Simulation summary

crystal	space group	case	theory	electron affinity [eV]
AgAsO3	C2/m	(110) surface, film 16.3 angstroms in thickness	PBEsol	5.5